Calculated properties

Cu2Al2Se3Te [C2] by DFT-HSE06 → calculated largest gap near E_F 2.123 eV, calculated energy of the lowest unoccupied state relative to the highest occupied state 2.123 eV
Mg2AgInSe4 [Cm] by DFT-r2SCAN → m_e* 0.15 m0